Relaxed structures from a DFT study of F at the coincidence interface of Ru(0001) with two sheets of graphene

They can include metastable forms and reference structures, such as a clean host or a free molecule. Learned potentials proposed many of the starting structures, and made any amorphous part.

A slab (C64FRu91), relaxed in r2SCAN+rVV10 with the first 45 atoms held:
156
Lattice="9.4387 2.3355 0 -6.7419 7.0064 0 0 0 32.23" pbc="T T F"
C 0.99 0.979 9.718
C 2.339 0.591 9.763
C 3.349 1.564 9.815
C 0.652 2.34 9.763
C 9.419 2.34 9.763
C -0.696 2.728 9.815
C 8.071 2.727 9.815
C 3.01 2.925 9.8
C 1.661 3.314 9.815
C 5.372 3.507 9.839
C 4.023 3.898 9.829
C 7.733 4.089 9.8
C 6.385 4.48 9.829
C 3.686 5.261 9.839
C 6.048 5.844 9.839
C -4.065 6.236 9.815
C 4.7 6.234 9.829
C 4.363 7.597 9.8
C 3.015 7.985 9.815
C 4.696 1.176 9.93
C 7.061 1.758 9.931
C 5.709 2.147 9.916
C -1.033 4.089 9.93
C -2.381 4.481 9.916
C 1.326 4.673 9.931
C 2.339 5.649 9.916
C -2.72 5.847 9.931
C 2.005 7.013 9.93
C -0.021 5.062 10.002
C -1.71 6.819 10.002
C 0.657 7.403 10.002
C -0.358 6.428 10.066
Ru -0.355 1.76 13.117
Ru 2.34 1.753 13.117
Ru 5.035 1.762 13.11
Ru -1.71 4.089 13.11
Ru 1.001 4.087 13.111
Ru 3.694 4.088 13.114
Ru 6.385 4.1 13.114
Ru -5.756 6.429 13.117
Ru -3.065 6.421 13.111
Ru -0.358 6.428 13.096
Ru 2.343 6.426 13.11
Ru 5.028 6.424 13.114
Ru 0.99 8.775 13.111
C -0.327 1.358 6.476
C -1.675 1.747 6.487
C 2.033 1.942 6.476
C 0.684 2.331 6.477
C 4.392 2.526 6.497
C 3.044 2.915 6.487
C -2.012 3.109 6.496
C 6.752 3.109 6.496
C -3.361 3.498 6.497
C 5.404 3.498 6.497
C 0.347 3.693 6.497
C -1.001 4.082 6.507
C 2.707 4.277 6.495
C 1.359 4.666 6.506
C -3.698 4.861 6.497
C 5.067 4.861 6.494
C -5.046 5.25 6.487
C 3.718 5.25 6.496
C -1.338 5.445 6.52
C -2.687 5.834 6.508
C 1.022 6.029 6.519
C -0.327 6.418 6.526
C -5.383 6.613 6.476
C 3.381 6.613 6.495
C -6.732 7.002 6.477
C 2.033 7.002 6.506
C -3.024 7.196 6.499
C -4.372 7.586 6.478
C -0.664 7.78 6.519
C -2.012 8.169 6.508
C 1.696 8.364 6.497
C 0.347 8.753 6.506
Ru -0.357 4.871 15.149
Ru -1.706 2.537 15.159
Ru 0.993 2.536 15.156
Ru 3.69 2.534 15.159
Ru 6.384 2.536 15.155
Ru 9.079 2.535 15.156
Ru -3.055 4.869 15.158
Ru 2.341 4.87 15.157
Ru 5.036 4.87 15.163
Ru -4.402 7.204 15.155
Ru -1.705 7.204 15.151
Ru 0.989 7.205 15.152
Ru 3.686 7.204 15.158
Ru -0.358 1.757 17.286
Ru 2.339 1.756 17.289
Ru 5.036 1.754 17.288
Ru -1.706 4.093 17.288
Ru 0.99 4.093 17.288
Ru 3.687 4.091 17.291
Ru 6.383 4.091 17.291
Ru -5.752 6.426 17.29
Ru -3.054 6.427 17.287
Ru -0.358 6.427 17.284
Ru 2.337 6.427 17.288
Ru 5.035 6.427 17.291
Ru 0.989 8.761 17.288
Ru -1.706 2.534 19.42
Ru 0.989 2.533 19.419
Ru 3.687 2.533 19.422
Ru 6.383 2.533 19.42
Ru 9.08 2.534 19.42
Ru -3.055 4.869 19.422
Ru -0.358 4.87 19.42
Ru 2.338 4.869 19.424
Ru 5.035 4.869 19.425
Ru -4.403 7.204 19.419
Ru -1.706 7.204 19.421
Ru 0.99 7.205 19.422
Ru 3.686 7.204 19.424
Ru -0.358 1.756 21.558
Ru 2.335 1.756 21.561
Ru 5.037 1.757 21.556
Ru -1.705 4.089 21.562
Ru 0.99 4.088 21.561
Ru 3.686 4.091 21.556
Ru 6.387 4.093 21.561
Ru -5.755 6.429 21.561
Ru -3.057 6.428 21.555
Ru -0.358 6.425 21.555
Ru 2.339 6.428 21.557
Ru 5.036 6.426 21.557
Ru 0.992 8.765 21.561
Ru -1.702 2.531 23.693
Ru 0.987 2.533 23.693
Ru 3.689 2.532 23.695
Ru 6.383 2.533 23.685
Ru 9.082 2.54 23.694
Ru -3.052 4.872 23.695
Ru -0.358 4.872 23.685
Ru 2.338 4.871 23.692
Ru 5.036 4.868 23.692
Ru -4.4 7.205 23.685
Ru -1.706 7.205 23.689
Ru 0.988 7.206 23.695
Ru 3.69 7.207 23.692
Ru 2.367 1.768 25.726
Ru 5.034 1.754 25.738
Ru -1.729 4.111 25.726
Ru 1.01 4.112 25.726
Ru 3.69 4.091 25.731
Ru 6.357 4.1 25.726
Ru -5.744 6.401 25.726
Ru -3.051 6.428 25.738
Ru -0.36 6.431 25.738
Ru 2.336 6.427 25.731
Ru 5.035 6.431 25.731
Ru 0.986 8.734 25.726
Ru -0.358 1.757 25.755
F -0.363 1.759 27.689

A slab (C64FRu91), relaxed in r2SCAN+rVV10 with the first 45 atoms held:
156
Lattice="9.4387 2.3355 0 -6.7419 7.0064 0 0 0 32.23" pbc="T T F"
C 0.99 0.979 9.718
C 2.339 0.591 9.763
C 3.349 1.564 9.815
C 0.652 2.34 9.763
C 9.419 2.34 9.763
C -0.696 2.728 9.815
C 8.071 2.727 9.815
C 3.01 2.925 9.8
C 1.661 3.314 9.815
C 5.372 3.507 9.839
C 4.023 3.898 9.829
C 7.733 4.089 9.8
C 6.385 4.48 9.829
C 3.686 5.261 9.839
C 6.048 5.844 9.839
C -4.065 6.236 9.815
C 4.7 6.234 9.829
C 4.363 7.597 9.8
C 3.015 7.985 9.815
C 4.696 1.176 9.93
C 7.061 1.758 9.931
C 5.709 2.147 9.916
C -1.033 4.089 9.93
C -2.381 4.481 9.916
C 1.326 4.673 9.931
C 2.339 5.649 9.916
C -2.72 5.847 9.931
C 2.005 7.013 9.93
C -0.021 5.062 10.002
C -1.71 6.819 10.002
C 0.657 7.403 10.002
C -0.358 6.428 10.066
Ru -0.355 1.76 13.117
Ru 2.34 1.753 13.117
Ru 5.035 1.762 13.11
Ru -1.71 4.089 13.11
Ru 1.001 4.087 13.111
Ru 3.694 4.088 13.114
Ru 6.385 4.1 13.114
Ru -5.756 6.429 13.117
Ru -3.065 6.421 13.111
Ru -0.358 6.428 13.096
Ru 2.343 6.426 13.11
Ru 5.028 6.424 13.114
Ru 0.99 8.775 13.111
C -0.332 1.359 6.481
C -1.68 1.748 6.492
C 2.028 1.942 6.481
C 0.68 2.332 6.482
C 4.387 2.526 6.502
C 3.039 2.915 6.492
C -2.017 3.11 6.501
C 6.747 3.11 6.501
C -3.366 3.499 6.502
C 5.399 3.499 6.502
C 0.343 3.694 6.503
C -1.006 4.083 6.512
C 2.702 4.278 6.501
C 1.354 4.667 6.512
C -3.703 4.862 6.502
C 5.062 4.862 6.499
C -5.051 5.251 6.492
C 3.713 5.251 6.502
C -1.343 5.445 6.525
C -2.691 5.835 6.513
C 1.017 6.029 6.525
C -0.332 6.418 6.532
C -5.388 6.613 6.481
C 3.376 6.613 6.501
C -6.737 7.002 6.482
C 2.028 7.002 6.512
C -3.029 7.197 6.504
C -4.377 7.586 6.483
C -0.669 7.781 6.525
C -2.017 8.17 6.513
C 1.691 8.365 6.502
C 0.343 8.754 6.512
Ru -1.707 2.538 15.159
Ru 0.993 2.536 15.156
Ru 3.69 2.534 15.159
Ru 6.385 2.537 15.157
Ru 9.079 2.535 15.156
Ru -3.055 4.869 15.157
Ru -0.357 4.872 15.15
Ru 2.341 4.87 15.156
Ru 5.036 4.869 15.163
Ru -4.402 7.203 15.153
Ru -1.704 7.204 15.151
Ru 0.989 7.205 15.15
Ru 3.686 7.204 15.159
Ru -0.359 1.757 17.287
Ru 2.339 1.755 17.289
Ru 5.037 1.755 17.285
Ru -1.705 4.093 17.289
Ru 0.99 4.093 17.288
Ru 3.686 4.091 17.291
Ru 6.384 4.091 17.292
Ru -5.752 6.427 17.289
Ru -3.054 6.427 17.287
Ru -0.358 6.426 17.285
Ru 2.336 6.427 17.289
Ru 5.035 6.426 17.288
Ru 0.989 8.76 17.288
Ru -1.706 2.534 19.422
Ru 0.991 2.534 19.421
Ru 3.686 2.533 19.422
Ru 6.384 2.533 19.423
Ru 9.081 2.533 19.422
Ru -3.055 4.87 19.422
Ru -0.358 4.869 19.422
Ru 2.338 4.869 19.422
Ru 5.035 4.869 19.423
Ru -4.403 7.204 19.415
Ru -1.707 7.203 19.422
Ru 0.989 7.204 19.422
Ru 3.686 7.205 19.422
Ru -0.356 1.756 21.554
Ru 2.339 1.759 21.561
Ru 5.033 1.754 21.554
Ru -1.71 4.093 21.56
Ru 0.99 4.088 21.561
Ru 3.687 4.088 21.56
Ru 6.384 4.092 21.556
Ru -5.754 6.426 21.561
Ru -3.053 6.425 21.561
Ru -0.361 6.429 21.561
Ru 2.342 6.429 21.561
Ru 5.035 6.429 21.554
Ru 0.993 8.765 21.56
Ru -1.706 2.537 23.688
Ru 0.995 2.538 23.699
Ru 3.683 2.538 23.697
Ru 6.386 2.534 23.688
Ru 9.08 2.529 23.698
Ru -3.049 4.872 23.698
Ru -0.354 4.868 23.688
Ru 2.34 4.875 23.688
Ru 5.035 4.869 23.688
Ru -4.402 7.205 23.66
Ru -1.704 7.201 23.699
Ru 0.987 7.204 23.688
Ru 3.682 7.206 23.699
Ru 2.335 1.747 25.745
Ru -0.398 1.777 25.723
Ru 5.073 1.781 25.723
Ru -1.702 4.094 25.733
Ru 0.997 4.103 25.735
Ru 3.683 4.096 25.732
Ru 6.384 4.092 25.734
Ru -5.742 6.429 25.744
Ru -3.062 6.437 25.744
Ru -0.351 6.417 25.735
Ru 2.326 6.429 25.735
Ru 5.039 6.384 25.723
Ru 0.989 8.759 25.733
F -4.413 7.206 27.366

A slab (C64Ru91), relaxed in r2SCAN+rVV10 with the first 45 atoms held:
155
Lattice="9.4387 2.3355 0 -6.7419 7.0064 0 0 0 32.23" pbc="T T F"
C 0.99 0.979 9.718
C 2.339 0.591 9.763
C 3.349 1.564 9.815
C 0.652 2.34 9.763
C 9.419 2.34 9.763
C -0.696 2.728 9.815
C 8.071 2.727 9.815
C 3.01 2.925 9.8
C 1.661 3.314 9.815
C 5.372 3.507 9.839
C 4.023 3.898 9.829
C 7.733 4.089 9.8
C 6.385 4.48 9.829
C 3.686 5.261 9.839
C 6.048 5.844 9.839
C -4.065 6.236 9.815
C 4.7 6.234 9.829
C 4.363 7.597 9.8
C 3.015 7.985 9.815
C 4.696 1.176 9.93
C 7.061 1.758 9.931
C 5.709 2.147 9.916
C -1.033 4.089 9.93
C -2.381 4.481 9.916
C 1.326 4.673 9.931
C 2.339 5.649 9.916
C -2.72 5.847 9.931
C 2.005 7.013 9.93
C -0.021 5.062 10.002
C -1.71 6.819 10.002
C 0.657 7.403 10.002
C -0.358 6.428 10.066
Ru -0.355 1.76 13.117
Ru 2.34 1.753 13.117
Ru 5.035 1.762 13.11
Ru -1.71 4.089 13.11
Ru 1.001 4.087 13.111
Ru 3.694 4.088 13.114
Ru 6.385 4.1 13.114
Ru -5.756 6.429 13.117
Ru -3.065 6.421 13.111
Ru -0.358 6.428 13.096
Ru 2.343 6.426 13.11
Ru 5.028 6.424 13.114
Ru 0.99 8.775 13.111
C -0.35 1.353 6.486
C 2.009 1.936 6.486
C 0.661 2.326 6.487
C 4.369 2.52 6.507
C 3.021 2.909 6.497
C -2.035 3.104 6.506
C 6.729 3.104 6.507
C 5.38 3.493 6.508
C 0.324 3.688 6.508
C -1.024 4.077 6.517
C 7.74 4.077 6.497
C 2.684 4.272 6.506
C 1.335 4.661 6.517
C -3.721 4.856 6.507
C 5.043 4.856 6.505
C 3.695 5.245 6.507
C -1.361 5.44 6.531
C -2.71 5.829 6.518
C 6.055 5.829 6.507
C 0.998 6.024 6.531
C -0.35 6.413 6.538
C -5.407 6.607 6.486
C 3.358 6.607 6.506
C 2.01 6.997 6.518
C -3.047 7.191 6.509
C -4.395 7.58 6.488
C 4.369 7.58 6.497
C -0.687 7.775 6.531
C -2.036 8.164 6.518
C 1.673 8.359 6.508
C 0.324 8.748 6.518
C 2.684 9.332 6.487
Ru -1.706 2.537 15.158
Ru 0.993 2.536 15.156
Ru 3.69 2.534 15.158
Ru 6.384 2.536 15.157
Ru 9.079 2.535 15.156
Ru -3.055 4.869 15.157
Ru -0.357 4.872 15.151
Ru 2.341 4.87 15.157
Ru 5.036 4.87 15.163
Ru -4.402 7.204 15.156
Ru -1.704 7.204 15.151
Ru 0.989 7.205 15.151
Ru 3.686 7.204 15.158
Ru -0.358 1.757 17.289
Ru 2.339 1.756 17.289
Ru 5.036 1.754 17.287
Ru -1.706 4.093 17.287
Ru 0.989 4.093 17.287
Ru 3.686 4.091 17.29
Ru 6.384 4.091 17.29
Ru -5.752 6.427 17.289
Ru -3.054 6.427 17.287
Ru -0.358 6.427 17.284
Ru 2.337 6.427 17.287
Ru 5.035 6.428 17.29
Ru 0.989 8.761 17.287
Ru -1.707 2.534 19.422
Ru 0.99 2.534 19.421
Ru 3.687 2.533 19.422
Ru 6.384 2.533 19.422
Ru 9.08 2.533 19.421
Ru -3.055 4.869 19.422
Ru -0.358 4.869 19.422
Ru 2.338 4.869 19.422
Ru 5.035 4.869 19.423
Ru -4.403 7.204 19.421
Ru -1.706 7.204 19.422
Ru 0.99 7.204 19.422
Ru 3.686 7.204 19.422
Ru -0.358 1.756 21.559
Ru 2.338 1.756 21.559
Ru 5.035 1.756 21.559
Ru -1.706 4.092 21.559
Ru 0.99 4.091 21.559
Ru 3.687 4.091 21.559
Ru 6.384 4.092 21.559
Ru -5.752 6.427 21.559
Ru -3.055 6.427 21.559
Ru -0.358 6.427 21.559
Ru 2.339 6.427 21.559
Ru 5.035 6.427 21.559
Ru 0.99 8.763 21.559
Ru -1.705 2.535 23.689
Ru 0.991 2.534 23.689
Ru 3.688 2.535 23.69
Ru 6.385 2.534 23.69
Ru 9.082 2.534 23.69
Ru -3.054 4.87 23.689
Ru -0.357 4.87 23.69
Ru 2.339 4.87 23.69
Ru 5.036 4.87 23.69
Ru -4.402 7.205 23.69
Ru -1.705 7.205 23.69
Ru 0.991 7.205 23.69
Ru 3.688 7.206 23.69
Ru -0.358 1.757 25.734
Ru 2.339 1.757 25.734
Ru 5.036 1.756 25.734
Ru -1.707 4.093 25.734
Ru 0.991 4.092 25.734
Ru 3.687 4.094 25.734
Ru 6.386 4.093 25.734
Ru -5.751 6.428 25.734
Ru -3.054 6.429 25.734
Ru -0.357 6.429 25.734
Ru 2.34 6.428 25.734
Ru 5.036 6.428 25.734
Ru 0.991 8.764 25.734
